Computed values

HSE06 predicts that Cd6HgSe7 in R3m, rhombohedral has a computed energy gap of 1.03 eV.
rev-vdW-DF2 gives N3NbTaV in P3m1, trigonal (+1% biaxial strain in the (0001) plane) a computed energy gap of 0.00 eV.
HISS predicts that CNNbZr in Pmma, orthorhombic has a computed energy gap of 0.00 eV.
WC predicts that Ga2MoW2 in P4/mbm, tetragonal has a computed energy gap of 0.00 eV.
optB88-vdW gives Ag4Si2Sr3 in C2/m, monoclinic (on the lattice of Sr3Zn4Si2) a computed energy gap of 0.00 eV.
GW (G0W0@r2SCAN) predicts that AuI3Zn in C2/m, monoclinic (on the lattice of InZnI3) (remark: doubtful: a control may not isolate what it is meant to, or may not be quite as described) has a computed energy gap of 3.97 eV.
HSE06 gives In2N3P3Sb4 in P3m1, trigonal (on the lattice of Ga2Sb4N3P3) a computed energy gap of 0.00 eV.
HSE06 predicts that BMg2N3Zn in P6_3/mmc, hexagonal has a computed energy gap of 2.10 eV.
vdW-DF-C09 predicts that SrMgZrVO6 in F-43m has a computed energy gap of 0.00 eV.
r2SCAN predicts that CN3Zr4 in Cmmm, orthorhombic has a computed energy gap of 0.00 eV.
HSE06+D3 gives C10H8N2S2 in P2_1/c, monoclinic (at 2 GPa) a computed energy gap of 3.48 eV.
r2SCAN predicts that Ga2SeY2 in R-3m, rhombohedral (+1.5% biaxial strain in the (0001) plane) has a computed energy gap of 0.00 eV.
r2SCAN predicts that Au2BaP4 in Fddd, orthorhombic (at 4 GPa) has a computed energy gap of 0.50 eV.
WC gives ordered PbS0.2Se0.8 in Immm, orthorhombic a computed energy gap of 0.27 eV.
TASK predicts that Na2Se5 in C2/m, monoclinic has a computed energy gap of 1.10 eV.
r2SCAN gives Ni4Pd5 in Immm, orthorhombic a computed energy gap of 0.00 eV.
revTPSS predicts that GeSi3Ti3Zr in Pm, monoclinic has a computed energy gap of 0.00 eV.
HSE06 gives MnFe2PtNi4 in P4/mmm a computed energy gap of 0.00 eV.
r2SCAN+D4 gives C4H6N4O3S2 in P-1, triclinic (-1.5% biaxial strain in the (100) plane, other dimensions held) a computed energy gap of 3.54 eV.
M06-SX gives O2Sr in C2/c, monoclinic (+1.5% shear strain between [010] and [001]) a computed energy gap of 5.57 eV.
HSE06 gives Au3BiGaSb in P2_1/m, monoclinic a computed energy gap of 0.00 eV.
mBJ gives In6O12W in R-3, rhombohedral (+5.4% shear strain between [1-100] and [0001]) (remark: doubtful: the k-points may have missed a band edge, or a crossing of bands) a computed energy gap of 3.95 eV.
Experimentally, unstrained S3Zr (ZrSe3 type, P21/m) has an optical gap of 2.2 eV (optical absorption). DD-RSH-CAM predicts that S3Zr in P2_1/m, monoclinic (+4.5% shear strain between [001] and [010]) has a computed energy gap of 2.15 eV.
M08-SO gives CO2 in Pa-3 a computed energy gap of 11.12 eV.
HSE06 gives ordered Zr0.5Ti0.5N in C2, monoclinic (-4.5% biaxial strain in the (010) plane) a computed energy gap of 0.00 eV.
PBEsol+SOC gives Ga2Pu in P6/mmm, hexagonal (+2.25% biaxial strain in the (11-20) plane) a computed energy gap of 0.00 eV.
GW (G0W0@r2SCAN) gives FGaS in P3m1, trigonal a computed energy gap of 5.43 eV.
HSEsol predicts that HfSSe in Pm, monoclinic has a computed energy gap of 1.09 eV.
HSE12 gives As2BaNa4 in R-3m, rhombohedral (+1% biaxial strain in the (10-10) plane) a computed energy gap of 1.34 eV.
rVV10 gives Br3CF in Pnma, orthorhombic (at 6 GPa) a computed energy gap of 2.91 eV.
HSE06 predicts that Co4FeNi12Pt in P-1, triclinic (+2% uniaxial strain along [100]) has a computed energy gap of 0.00 eV.
HSE06 predicts that S6Se4Sn3W2 in P3m1, trigonal has a computed energy gap of 0.00 eV.